First-principles data

Crystal & Symmetry & System & Method & Remark & Substitutional energy [eV] \\
\hline
delta-AuSn & - & substitutional As impurity at the Au site (As_Au), site fraction 1/16 & r²SCAN & - & 0.98 \\
zinc gallium selenide Zn₃Ga₂Se₆ & R3, #146 & substitutional Sb impurity at the Se site (Sb_Se) (site 1 of 4), site fraction 1/18 & WC & doubtful: it includes the strain energy of another functional's geometry & 2.19 \\
Ca2Cu4AlGe3 & C222 & Co substituting for Cu (site 2 of 3), 1 in 12 & MACE-MPA-0 (machine-learned potential) & - & -0.09 \\
ZrAuGe2 & P4/nmm & Si substituting for Ge (next to 4 Ge and 4 Zr), 1 in 16 & SevenNet-l3i5 (machine-learned potential) & - & 0.06 \\
ZrIrSn intermetallic & P-62c, #190 & substitutional Mn impurity at the Ir site (Mn_Ir) (10-fold site), site fraction 1/12 & PET-OMat-S (machine-learned potential) & - & 1.81 \\
TaRuPd₂ intermetallic & P4/mmm, #123 & substitutional Nb impurity at the Ta site (Nb_Ta), site fraction 1/8 & MACE-MPA-0 (machine-learned potential) & - & 0.27 \\
cubic perovskite BaNbO₃ & - & substitutional Re impurity at the Nb site (Re_Nb), site fraction 1/8 & HSE06 & - & 3.48 \\
Pd & Fm-3m & Si substituting for Pd, 1 in 27 & HSE06 & - & -2.67 \\
sodium thallium oxide NaTlO₂ & I4₁/amd, #141 & substitutional Hg impurity at the Na site (Hg_Na), site fraction 1/8 & HSE06 & doubtful: it includes the strain energy of another functional's geometry & 3.24 \\
PtTiNb2S8 & P3m1 & Zr substituting for Nb (site 2 of 2), 1 in 8 & r²SCAN & doubtful: it includes the strain energy of another functional's geometry & -1.56 \\
Ba5P4 & Cmce & Cs substituting for Ba (14-fold site), 1 in 20 & HSE06 & - & 2.16 \\
indium gallium selenide InGa₃Se₄ & - & substitutional Al impurity at the Ga site (Al_Ga) (site 3 of 3) in a sheet, site fraction 1/12 & r²SCAN & - & -0.42 \\